First-principles data

1. aluminum nitride AlN (#186), knocked-on nitrogen atom, wurtzite (B4), 4-fold coordinated by Al, 192-atom box at 0 K, initial momentum tilted about 3° from [0001] and 69° from the bond vector toward a neighbor, with the Al atom 3.1 Å ahead lying 0.2 Å off the recoil axis: r2SCAN molecular dynamics farthest excursion of the struck atom (after a recoil of 11.9 eV) 1.51 Å, farthest excursion of the struck atom (after a recoil of 14.3 eV) 1.60 Å, farthest excursion of the struck atom (after a recoil of 17.2 eV) 1.69 Å, farthest excursion of the struck atom (after a recoil of 20.6 eV) 1.79 Å, farthest excursion of the struck atom (after a recoil of 24.8 eV) 1.88 Å, farthest excursion of the struck atom (after a recoil of 29.7 eV) 1.95 Å
2. Si3N4, knocked-on nitrogen atom, beta-Si3N4 lattice, 182 atoms, 0 K, site with 3 Si nearest neighbours and on no triad axis, knock-on direction ca. 3° off [0001], at 34° to an outgoing bond vector, extrapolating to pass 0.1 Å from an N site after 2.9 Å: r2SCAN molecular dynamics farthest excursion of the struck atom (after a recoil of 27.1 eV) 2.48 Å, farthest excursion of the struck atom (after a recoil of 29.7 eV) 2.44 Å